We ran HSE06 on the (001) surface of tetragonal AgLuTe2 in P-421m (9.2 Å thin film) and found that its surface energy γ is 0.32 J m-2.
When a neutral native As interstitial in tetragonal As3GeIr4La2 in P-4m2 (supercell of 30 atoms) is calculated with r2SCAN, the density of electronic states g(E) within roughly 0.4 eV on either side of the Fermi level is 0.481 states/eV per atom.
We ran BEEF-vdW on a (11-20) film of LiPbYb (approximately 10 Å thick) (remark: doubtful) and found that its density of electronic states g(E) within roughly 0.2 eV on either side of the Fermi level is 0.513 states/eV per atom.
We ran HISS on the (10-11) surface of hexagonal YSi2 (yttrium disilicide) in P6/mmm (13.1 Å thin film) and found that its theoretical band-gap energy is 0.00 eV. In experiments on bulk YSi2 (phase not stated), the band gap is 0 eV (metallic, no gap).
We ran HSE06 on monoclinic As5BiY6 in C2/m and found that its density of electronic states g(E) within roughly 0.4 eV on either side of the Fermi level is 0.080 states/eV per atom.
We ran SevenNet-l3i5 (machine-learned potential) on rhombohedral Ca7O12Ru2Zn in R32 and found that its volume per atom is 12.8 Å³/atom.
We ran HISS on the (11-20) surface of rhombohedral As4BGa4Sb in R3m (7.9 Å thin film) and found that its electron affinity is 3.89 eV.
When a neutral S vacancy in monoclinic AsSZr in C2/m (30-atom supercell, elemental reference states) is calculated with HSE06 (remark: doubtful: it includes the strain energy of another functional's geometry), the E_form is 3.07 eV.
When B on the Ge site in γ-magnesium orthogermanate (site fraction 1/8) is calculated with PBEsol+D3(BJ), the substitutional energy is 2.38 eV.
When the (101) surface of tetragonal Co4Fe in I4/m (7.6 Å thin film) is calculated with EAM (force field), the surface energy γ is 2.24 J m-2.
When a sheet of trigonal Cr2MnO8 in P-3 (layer count 1) is calculated with r2SCAN+rVV10, the cleavage energy is 0.30 J m-2.
When the (101) surface of tetragonal Au3BiMg2 in P4/mmm (6.3 Å thin film) is calculated with PBEsol, the surface energy γ is 0.97 J m-2.